First-principles data

Q: What does HSE06 give for CoNi$_2$Sn$_3$ (P$\bar{3}$m1, No. 164) (remark: doubtful: it relaxed to a cell whose proportions differ from the given one's by over 8%)?
A: The B$_0$ is 113 GPa.

Q: What does r²SCAN give for ZrFeCoGa (F$\bar{4}$3m, No. 216)?
A: The ΔE$_f$ is -0.25 eV atom⁻¹.

Q: What does HISS give for C$_9$H$_{10}$P$_2$ (P2$_1$, No. 4)?
A: The calculated E$_g$^dir is 4.609 eV.

Task: estimate the LAK result for NaLiWO$_4$ (I$\bar{4}$, No. 82).
Answer: calculated E$_g$^dir 5.524 eV

Q: What does CHGNet 0.3.0 (machine-learned potential) give for Nb$_2$TiMo (P4/mmm, No. 123) (+1% uniaxial strain along [001], other dimensions held)?
A: The energy difference ΔE with respect to the unstrained lattice is 1.174 meV atom⁻¹ and the longitudinal stress in uniaxial tension (+) or compression (−) is 1.947 GPa.

Task: estimate the PBEsol result for LiFeC2O6 (R-3) (remark: not the ground state).
Answer: single-crystal elastic constant C44 25.01 GPa, largest atomic spin magnetic moment 3.947 Bohr magnetons, Voigt-Reuss-Hill Poisson ratio ν$_{VRH}$ 0.251, aggregate compressional wave velocity V$_P$ 6.310 km s⁻¹, polycrystalline shear wave velocity 3.639 km s⁻¹ and Debye temperature from elastic wave velocities 573.1 K

Task: estimate the PBEsol result for PdNi$_2$Zn (P4/mmm, No. 123) (on the lattice of PdNi2Al).
Answer: B$_0$ 191 GPa

Task: estimate the PBEsol result for NdIr$_2$Cd (Pmma, No. 51).
Answer: volume 20.3 A^3/atom

Q: What does r²SCAN give for trizinc diantimonide (C2/m, No. 12)?
A: The minimum pair distance r$_{min}$ around Zn sites is 2.542 Å.

Q: What does MACE-MPA-0 (machine-learned potential) give for YPt$_3$B$_2$ (P6/mmm, No. 191)?
A: The single-crystal elastic constant C44 is 93.85 GPa, the Voigt-Reuss-Hill Poisson ratio ν$_{VRH}$ is 0.306, the aggregate compressional wave velocity V$_P$ is 5.035 km s⁻¹, the polycrystalline shear wave velocity is 2.663 km s⁻¹ and the Debye temperature from elastic wave velocities is 365.4 K.

Q: What does PBEsol give for a sheet of lead(II) iodide?
A: The conduction band minimum below the vacuum level is 3.87 eV.

Task: estimate the r²SCAN result for LiMn$_3$O$_6$ (C2/m, No. 12).
Answer: average distance from the Li site to its 6 nearest neighbors 2.137 Å